Simulation summary

r2SCAN gives HfBe8Sn7As16 (101) (No. 82) (remark: may be polar) a specific surface energy of 0.91 J/m^2.
PBEsol gives chromium gallium carbide MAX phase (0001) a specific surface energy of 2.51 J/m^2.
r2SCAN gives HfTaB3 (131) (No. 63) a specific surface energy of 3.10 J/m^2.
r2SCAN predicts that PbY2O2 (101) (No. 139) has a specific surface energy of 0.87 J/m^2.
r2SCAN gives the (001) surface of Zn2Ni9O13 (C2/m) a specific surface energy of 1.07 J/m^2.
PBEsol gives the (10-1) surface of Mg3Au6In (P21/m) a specific surface energy of 0.92 J/m^2.
r2SCAN predicts that Y8Sc7GaO24 (1-10) (No. 2) has a specific surface energy of 1.45 J/m^2.
r2SCAN gives La2CuS4 (11-1) (No. 14) a specific surface energy of 0.61 J/m^2.
r2SCAN predicts that the (011) surface of Sr4GeN4 (C2/c) (remark: perhaps lowered by a distortion) has a specific surface energy of 0.72 J/m^2.
r2SCAN predicts that the (110) surface of YB6 (Pm-3m) has a specific surface energy of 1.65 J/m^2.
r2SCAN predicts that the (10-1) surface of Bi8Al7Cr(BO3)16 (P1) (remark: perhaps lowered by a distortion) has a specific surface energy of 0.91 J/m^2.
r2SCAN predicts that Ti2InN (20-21) (No. 194) has a specific surface energy of 1.63 J/m^2.
r²SCAN+rVV10 predicts that Cu2SBr (100) (No. 122) has a specific surface energy of 0.51 J/m^2.
r2SCAN gives AgCdInPo3 (11-2) (No. 8) (remark: perhaps lowered by a distortion) a specific surface energy of 0.26 J/m^2.
r2SCAN gives NaLi3GeO4 (100) (No. 87) a specific surface energy of 0.90 J/m^2.
r2SCAN gives UMoC2 (110) (No. 62) a specific surface energy of 2.40 J/m^2.
r²SCAN+rVV10 gives BaIn2Te4 (100) (No. 97) a specific surface energy of 0.31 J/m^2.
r2SCAN gives cubic SrVO3 (211) (No. 221) a specific surface energy of 1.02 J/m^2.
PBEsol predicts that Th5AsS4 (105) (No. 71) has a specific surface energy of 0.96 J/m^2.
LDA predicts that Ba3Ge5 (111) (No. 63) has a specific surface energy of 0.63 J/m^2.
r2SCAN gives Hg2CdSeS2 (310) (No. 36) (remark: perhaps lowered by a distortion) a specific surface energy of 0.25 J/m^2.
r²SCAN+rVV10 predicts that Y3Pd4Ga7 (010) (No. 12) has a specific surface energy of 1.50 J/m^2.
r2SCAN predicts that Ca2Ga2GeO7 (100) (No. 4) has a specific surface energy of 1.03 J/m^2.
r²SCAN+rVV10 gives tetraphosphorus pentasulfide (120) (No. 11) a specific surface energy of 0.17 J/m^2.
r2SCAN predicts that the (102) surface of PrNi2P2 (I4/mmm) (no spin) has a specific surface energy of 1.07 J/m^2.
r2SCAN gives LaMn2Ge2 (001) (No. 139) a specific surface energy of 1.20 J/m^2.
r2SCAN predicts that In28Ga3AsO48 (11-1) (No. 2) has a specific surface energy of 0.95 J/m^2.
r²SCAN+rVV10 gives HfGeTe3 (102) (No. 62) a specific surface energy of 0.21 J/m^2.
r2SCAN gives Ti3MoRe2 (100) (No. 65) a specific surface energy of 2.61 J/m^2.
r2SCAN predicts that LiTb2Pd5 (101) (No. 139) has a specific surface energy of 1.38 J/m^2.
r2SCAN predicts that Zr2Be2In (001) (No. 127) has a specific surface energy of 2.15 J/m^2.
PBEsol gives the (010) surface of Ca3Ni2Ge3 (Cmcm) (no spin) a specific surface energy of 0.65 J/m^2.